First-principles data

At the r2SCAN ΔSCF on r2SCAN+rVV10 geometries level, a Si atom (bonded to O and 3 C) of intact adsorbed SiMe3(OMe) on bare Ir(111) (coverage 0.98 per nm²) (remark: not checked against measurements) shows a core-level Si 2p3/2 binding-energy shift (relative to Si bonded to O and 3 C in gaseous SiMe3(OMe), after adding the adsorbate-free surface's work function) of 0.04 eV, an initial-state part of the Si 2p3/2 shift (relative to Si bonded to O and 3 C in gaseous SiMe3(OMe), after adding the adsorbate-free surface's work function) of 1.74 eV and a final-state (screening) part of the Si 2p3/2 shift (relative to Si bonded to O and 3 C in gaseous SiMe3(OMe), after adding the adsorbate-free surface's work function) of -1.70 eV. According to r2SCAN ΔSCF on r2SCAN+rVV10 geometries, a Si atom (bonded to O and 3 C) of intact adsorbed SiMe3(OMe) on O(2×1)/Mo(110) with threefold-hollow adsorption at θ_O = 0.5 (coverage 0.89 per nm²) (remark: not checked against measurements; at best metastable, as a reacted form is lower; the hole is probably overscreened in this small cell) has a core-level Si 2p3/2 binding-energy shift (relative to Si bonded to O and 3 C in gaseous SiMe3(OMe), after adding the adsorbate-free surface's work function) of 0.15 eV and a final-state (screening) part of the Si 2p3/2 shift (relative to Si bonded to O and 3 C in gaseous SiMe3(OMe), after adding the adsorbate-free surface's work function) of -1.58 eV.